r2SCAN meta-GGA gives an In atom (neighbours O at 2.08, 2.10, 2.17, 2.18, 2.26 and 2.27 Å; nearest metal Zn at 3.01 Å; 2.6 Å from the defect) at interstitial H (charge +1; as a hydroxyl; nearest metals In at 2.6 Å, In at 2.6 Å, Zn at 2.7 Å, In at 2.8 Å and In at 3.3 Å) in amorphous In-Ga-Zn oxide (In:Ga:Zn = 10:1:1) (remark: not checked against measurements; a learned potential made the glass; without the cell's charged background, about 0.2 eV higher per unit of positive charge; with the core hole its sign may differ) an initial-state In 1s core-level shift (CLS) from the mean In binding energy in the defect-free film of -0.31 eV and an In 1s BE shift (initial state only, same atom, defective minus pristine) of -0.36 eV.
r2SCAN meta-GGA predicts that a Zn atom (bonded to 4 O; 3.65 Å from the defect) at interstitial H (charge +1; as a hydroxyl; nearest metals Zn at 2.4 Å, Zn at 2.4 Å, Zn at 2.5 Å, Zn at 2.6 Å and Zn at 2.8 Å) in amorphous ternary oxide containing gallium and zinc in a mole ratio of 1 to 5 (remark: such values missed their lab check; a learned potential made the glass; includes a lasting rearrangement of the glass) has a C_Q (e²qQ/h) of ⁶⁷Zn of -10.9 MHz and a quadrupolar asymmetry parameter η_Q of 0.64.